Computed values

## Cl atom loss from gaseous SnCl2(NH2)2 to form SnCl(NH2)2
ωB97M-V//ωB97X-D3(BJ) results
remark: not checked against measurements
bond dissociation energy at 0 K: 3.80 eV

## Cl atom loss from gaseous GeHCl to form GeH
PBE0-D3(BJ)//ωB97X-D3(BJ) results
remark: not checked against measurements
bond dissociation energy at 0 K: 4.04 eV

## the gas-phase dissociation GaMe(NH2) → GaMe + NH2
PBE0-D3(BJ)//ωB97X-D3(BJ) results
remark: not checked against measurements
bond dissociation energy at 0 K: 2.12 eV

## Cl atom loss from gaseous TeCl(SH) to form Te(SH)
CCSD(T)//ωB97X-D3(BJ) results
remark: not checked against measurements
bond dissociation energy at 0 K: 2.55 eV

## the gas-phase dissociation MoO2(NH2)2 → MoO2(NH2) + NH2
B2GP-PLYP-D3(BJ)//ωB97X-D3(BJ) results
remark: not checked against measurements
bond dissociation energy at 0 K: 3.86 eV

## Br atom loss from gaseous GeHBr3 to form GeHBr2
r2SCAN-D4//ωB97X-D3(BJ) results
remark: not checked against measurements
bond dissociation energy at 0 K: 3.23 eV

## Cl atom loss from gaseous SiCl2Br2 to form SiClBr2
ωB97M-V//ωB97X-D3(BJ) results
remark: not checked against measurements
bond dissociation energy at 0 K: 4.62 eV

## the gas-phase dissociation BN → N + B, parent molecule: boron mononitride
CCSD(T)//ωB97X-D3(BJ) results
remark: not checked against measurements
bond dissociation energy at 0 K: 4.33 eV

## gas-phase dissociation Nb(OEt) → Nb + OEt
B2GP-PLYP-D3(BJ)//ωB97X-D3(BJ) results
remark: not checked against measurements; a structure keeps a stray imaginary mode
bond dissociation energy at 0 K: 4.33 eV

## the gas-phase dissociation MoO2S → MoO2 + S
B2GP-PLYP-D3(BJ)//ωB97X-D3(BJ) results
remark: not checked against measurements
bond dissociation energy at 0 K: 4.48 eV

## O atom loss from gaseous LuOF to form LuF
ωB97M-V//ωB97X-D3(BJ) results
remark: not checked against measurements
bond dissociation energy at 0 K: 4.95 eV

## gas-phase dissociation chd → C6H7 (SMILES [CH]1C=CC=CC1) + H, parent molecule: 1,3-cyclohexadiene
CCSD(T)//ωB97X-D3(BJ) results
remark: not checked against measurements
bond dissociation energy at 0 K: 3.23 eV

## the gas-phase dissociation AlOI → AlI + O
PBE0-D3(BJ)//ωB97X-D3(BJ) results
remark: not checked against measurements
bond dissociation energy at 0 K: 4.25 eV

## the gas-phase dissociation RuCl(CO)3 → RuCl(CO)2 + CO
PBE0-D3(BJ)//ωB97X-D3(BJ) results
remark: not checked against measurements
bond dissociation energy at 0 K: 1.27 eV

## gas-phase dissociation Zn(SiMe3) → Zn + SiMe3
r2SCAN-D4//ωB97X-D3(BJ) results
remark: not checked against measurements
bond dissociation energy at 0 K: 0.66 eV

## O atom loss from gaseous GaO2 to form GaO
ωB97M-V//ωB97X-D3(BJ) results
remark: not checked against measurements
bond dissociation energy at 0 K: 2.94 eV

## the gas-phase dissociation AlH2(tBu) → AlH2 + tBu
CCSD(T)//ωB97X-D3(BJ) results
remark: not checked against measurements
bond dissociation energy at 0 K: 2.95 eV

## H atom loss from gaseous InH(NH2)2 to form In(NH2)2
r2SCAN-D4//ωB97X-D3(BJ) results
remark: not checked against measurements
bond dissociation energy at 0 K: 2.86 eV

## gas-phase dissociation Pd(hfac)2 → Pd(hfac) + hfac, hfac: hexafluoroacetylacetonato
ωB97M-V//ωB97X-D3(BJ) results
remark: not checked against measurements
bond dissociation energy at 0 K: 3.32 eV

## gas-phase dissociation Ru(EtCp)Me(CO) → Ru(EtCp)Me + CO
ωB97M-V//ωB97X-D3(BJ) results
remark: not checked against measurements; far from the other functionals
bond dissociation energy at 0 K: 1.77 eV

## F atom loss from gaseous IrF(CO)2 to form Ir(CO)2
B2GP-PLYP-D3(BJ)//ωB97X-D3(BJ) results
remark: not checked against measurements
bond dissociation energy at 0 K: 4.73 eV

## gas-phase dissociation SbH2(NEtMe) → SbH2 + NEtMe
CCSD(T)//ωB97X-D3(BJ) results
remark: not checked against measurements
bond dissociation energy at 0 K: 2.05 eV

## the gas-phase dissociation C2F3Cl → CFCl + CF2, parent molecule: chlorotrifluoroethylene
CCSD(T)//ωB97X-D3(BJ) results
remark: not checked against measurements
bond dissociation energy at 0 K: 3.44 eV

## H atom loss from gaseous GeH2Br to form GeHBr
CCSD(T)//ωB97X-D3(BJ) results
remark: not checked against measurements
bond dissociation energy at 0 K: 1.92 eV

## gas-phase dissociation AlH2(NMe3) → AlH2 + NMe3
r2SCAN-D4//ωB97X-D3(BJ) results
remark: not checked against measurements
bond dissociation energy at 0 K: 1.23 eV

## Cl atom loss from gaseous MoOCl4 to form MoOCl3
r2SCAN-D4//ωB97X-D3(BJ) results
remark: not checked against measurements
bond dissociation energy at 0 K: 2.33 eV

## I atom loss from gaseous PtI2 to form PtI
B2GP-PLYP-D3(BJ)//ωB97X-D3(BJ) results
remark: not checked against measurements; includes a large, rough spin-orbit shift
bond dissociation energy at 0 K: 2.61 eV

## gas-phase dissociation Mo(O)Et → MoEt + O
r2SCAN-D4//ωB97X-D3(BJ) results
remark: not checked against measurements
bond dissociation energy at 0 K: 6.16 eV

## gas-phase dissociation GaCl2(NEtMe) → GaCl(NEtMe) + Cl
B2GP-PLYP-D3(BJ)//ωB97X-D3(BJ) results
remark: not checked against measurements
bond dissociation energy at 0 K: 4.33 eV

## Br atom loss from gaseous ZrClBr to form ZrCl
ωB97M-V//ωB97X-D3(BJ) results
remark: not checked against measurements; a ground state's spin is unsure
bond dissociation energy at 0 K: 4.62 eV

## the gas-phase dissociation c-Si6H12 → H11Si6 (SMILES [SiH]1[SiH2][SiH2][SiH2][SiH2][SiH2]1) + H, parent molecule: cyclohexasilane
r2SCAN-D4//ωB97X-D3(BJ) results
remark: not checked against measurements
bond dissociation energy at 0 K: 3.42 eV

## F atom loss from gaseous RuF(CO)2 to form Ru(CO)2
ωB97M-V//ωB97X-D3(BJ) results
remark: not checked against measurements
bond dissociation energy at 0 K: 4.86 eV